Calculated properties

| compound | system | functional | remark | hydrogen binding energy with respect to interstitial H 4.6 Å into amorphous Al₂O₃ (positive = bound), Fermi level at the valence-band maximum of amorphous HfO₂ [eV] |
|---|---|---|---|---|
| an O vacancy with added H near the interface of amorphous HfO2 on amorphous Al2O3 | 0.9 Å into the amorphous Al2O3 from interface 1 | hybrid DFT (HSE06) | one site in one model; a lower structure may be missing; the passivant doesn't stay bonded at the defect; a nearby site is lower; a lower state of another sort isn't counted; includes a wider rearrangement of the stack; its depth differs with its charge; not checked against measurements | -0.14 |